Computed values

r2SCAN meta-GGA run on SnZnV6 (R-3m) finished: calculated band gap = 0.20 eV